Simulation summary

Formula	Space group	Functional	Reflectivity for light of wavelength 450 nm [%]	Reflectivity for light of wavelength 550 nm [%]	Reflectivity for light of wavelength 633 nm [%]	Reflectivity for light of wavelength 650 nm [%]
TiTaS3	P21/m, monoclinic	DFT-r2SCAN	33	32	32	33